DFT results

P63/mmc MoTe2(0001) on F-43m AgI(110), fit 3 / r²SCAN+rVV10 / work of separation W_sep 0.151 J/m2 / minimum interfacial distance 2.90 angstrom / interface dipole barrier -0.633 eV
Pnma Fe3C(110)/P-3m1 BaMg2As2(10-11) interface, lattice match 2 / r²SCAN+rVV10 with HSE06 band edges (remark: this method failed a lab check: a barrier's change between two metals on one substrate) / n-type Schottky barrier height 0.392 eV / p-type Schottky barrier height 1.18 eV
R-3m Pt3Te4(0001) on Fm-3m Pt(111), lattice match 3 / r²SCAN+rVV10 / work of separation W_sep 2.08 J/m2 / minimum interfacial distance 2.51 angstrom / ΔΦ (Pt3Te4 relative to Pt) -1.01 eV
Ta deposited on CdSe(10-10) / r²SCAN with HSE06 band edges (remark: this method failed a lab check: a barrier's change between two contacts on one III–V crystal; this method failed a lab check: a barrier's change between two nitrides or other such compounds on Si or Ge) / n-type Schottky barrier height -0.451 eV / p-type Schottky barrier height 1.87 eV
P-62m Pd2Si(0001) on Pm-3m LaSn3(111) / r²SCAN+rVV10 / work of separation W_sep 2.17 J/m2 / minimum interfacial distance 2.63 angstrom / ΔΦ (Pd2Si relative to LaSn3) 1.01 eV
R-3 MnTiO3(01-12) on Cmc2_1 Ge2ON2(100), lattice match 2 / r²SCAN+rVV10 / work of separation W_sep 2.66 J/m2 / minimum interfacial distance 1.78 angstrom / interface dipole barrier -3.55 eV
Pm-3m TaIr3(100)/R-3m RbNdS2(10-14) interface / r²SCAN+rVV10 with HSE06 band edges (remark: this method failed a lab check: a barrier's change between two metals on one substrate; 4f levels left out) / n-type Schottky barrier height 0.386 eV / p-type Schottky barrier height 2.69 eV
P4_2/m PdS(110) on P6_222 CrSi2(10-10) / r²SCAN+rVV10 / minimum interfacial distance 2.24 angstrom